Simulation summary

When a RuNiSi2(110) slab (#123) (8.2 Å thick film) is calculated with AM05, the E_vac − E_F is 4.60 eV. We ran revPBE on the (11-20) surface of VCrMo2N4 (P-3m1) (7.0 Å film) (remark: doubtful) and found that its E_vac − E_F is 3.59 eV. We ran PBE on an ordered Hf0.75Zr0.25O2(010) slab (#71) (3.4 Å thick film) and found that its E_vac − E_F is 5.87 eV. When the (010) surface of ZrTiGe2 (Amm2) (7.7 Å film) is calculated with LDA, the E_vac − E_F is 3.93 eV.